potassium thallium tantalum selenide KTl2TaSe4 [I-42m], Tl(Ta)×, relative to the pure elements, supercell of 32 atoms
functional: HSE06
remark: doubtful: it includes the strain energy of another functional's geometry
energy of formation: 4.67 eV

titanium tantalum aluminum carbide TiTaAlC [P-6m2], Ne(i)×, relative to the pure elements, supercell of 32 atoms
functional: HSE06
remark: doubtful: it includes the strain energy of another functional's geometry
energy of formation: 5.65 eV

cadmium titanium oxide (CdTiO3) [Pmc2_1], V(Ti)×, relative to the pure elements, supercell of 40 atoms
functional: r2SCAN+D3(BJ)-ATM
energy of formation: 16.12 eV

beta-SnLi, V(Sn)× (site 2 of 2), lithium-rich, 24 atoms/cell
functional: HSE06
remark: doubtful: it includes the strain energy of another functional's geometry
energy of formation: 0.09 eV

NbCo2Sn [Pmma], neutral Co vacancy (site 1 of 2), 32-atom cell, from the pure elements
functional: HSE06
remark: doubtful: it includes the strain energy of another functional's geometry
energy of formation: 0.40 eV

WNbS3Te [Pm], V(W)×, relative to the pure elements, supercell of 36 atoms
functional: rVV10
energy of formation: 3.38 eV

Si3Ge2Sn [P1], V(Ge)× (next to 2 Ge and 2 Si), relative to the pure elements, supercell of 48 atoms
functional: MACE-MPA-0 (machine-learned potential)
remark: doubtful: a label or description may not fit the structure that was computed
energy of formation: 0.68 eV

titanium phosphide Ti5P3 [P6_3/mcm], P(i)×, phosphorus-rich, 32 atoms/cell
functional: PBEsol
energy of formation: -1.69 eV

lanthanum yttrium lutetium oxide La2YLuO6 [P2_1/c], Y(Lu)×, relative to the pure elements, supercell of 40 atoms
functional: HSE06
energy of formation: 0.00 eV

La-Pt-Zn-In compound La2Pt3Zn4In [P-4m2], Pt(Zn)× (site 2 of 3), relative to the pure elements, supercell of 30 atoms
functional: N12
remark: doubtful: it includes the strain energy of another functional's geometry
energy of formation: 0.00 eV

K2B2S7 [P-1], V(S)× (site 3 of 4), relative to the pure elements, supercell of 44 atoms
functional: r2SCAN+rVV10
energy of formation: 0.81 eV

tantalum tin selenide TaSn2Se6, V(Se)× (next to 1 Sn and 2 Ta) in a sheet, relative to the pure elements, supercell of 27 atoms
functional: HSE06
remark: doubtful: it includes the strain energy of another functional's geometry
energy of formation: 1.34 eV

sodium titanium chloride NaTi2Cl6 [P-31m], V(Ti)×, relative to the pure elements, supercell of 27 atoms
functional: PBEsol
remark: doubtful: it relaxed to a cell whose proportions differ from the given one's by over 8%
energy of formation: 1.90 eV

Sb6Se2Te7 [Cm], V(Sb)× (site 3 of 6), relative to the pure elements, supercell of 45 atoms
functional: r²SCAN
remark: doubtful: it includes the strain energy of another functional's geometry
energy of formation: 1.18 eV

Ba2PtSi [R3m], neutral Pt vacancy, 28-atom cell, from the pure elements
functional: r2SCAN+SOC
remark: doubtful: it includes the strain energy of another functional's geometry
energy of formation: 2.32 eV

Sr2Au4InGa3 [P-4m2], neutral Sr vacancy, 30-atom cell, from the pure elements
functional: PBEsol
energy of formation: 3.44 eV

scandium iron silicide ScFeSi [P4/nmm], Sc(i)×, relative to the pure elements, supercell of 24 atoms
functional: AM05
remark: doubtful: it includes the strain energy of another functional's geometry
energy of formation: 2.15 eV

Au-Ag-Sn compound Au6AgSn [P-6m2], Ag(Au)× (site 2 of 2), relative to the pure elements, supercell of 24 atoms
functional: rev-vdW-DF2
remark: doubtful: it includes the strain energy of another functional's geometry
energy of formation: -0.11 eV

Ca-Pd-Ga-Al compound CaPd4Ga2Al [R-3m], V(Ga)×, relative to the pure elements, supercell of 32 atoms
functional: r2SCAN-L
remark: doubtful: it includes the strain energy of another functional's geometry
energy of formation: 1.79 eV

copper zinc gallium selenide CuZn2GaSe4 [R3m], V(Zn)× (site 1 of 2), relative to the pure elements, supercell of 32 atoms
functional: PET-MAD-S 1.6 (machine-learned potential)
energy of formation: 2.08 eV

Ca2Pt3PdAl4 [P-4m2], neutral Pd vacancy, 40-atom cell, from the pure elements
functional: r2SCAN+D3(BJ)
energy of formation: 1.21 eV

MnCa2SbO6 [C2/m], V(Sb)×, relative to the pure elements, supercell of 40 atoms
functional: AM05
remark: not the ground state; doubtful: it includes the strain energy of another functional's geometry
energy of formation: 2.60 eV

ZrAuCu4 [F-43m], neutral Zr vacancy, 24-atom cell, from the pure elements
functional: PBEsol
energy of formation: 3.50 eV

La-Pd-Bi compound LaPdBi2 [C2/m], La(i)×, relative to the pure elements, supercell of 32 atoms
functional: WC
remark: doubtful: it includes the strain energy of another functional's geometry
energy of formation: 0.70 eV